interstitial O in a-InGaZnO4 cooled at a rate of 270 K ps⁻¹, at a site where it rests at charge 0 as a peroxide ion, with O bonded to Ga at 2.10 Å, In at 2.19 Å, Ga at 2.28 Å, and O bonded to In at 2.22 Å, In at 2.24 Å, Fermi level at the conduction band minimum, against ½O2 / DD-PBE0 (remark: a learned potential made the glass; not checked against measurements, and a related check on crystals missed; one site in one model; includes a lasting rearrangement of the glass) / formation energy (charge -2) -2.15 eV